Simulation summary

r2SCAN+U and HSE06 gives gadolinium iron borate (GdFe3(BO3)4) (space group R32) a frequency of the strongest IR mode of 1216 1/cm, an infrared intensity I_IR of the strongest IR-active phonon of 8307 km/mol, a total IR intensity of 22320 km/mol and a max. polar LO freq. of 1426 1/cm.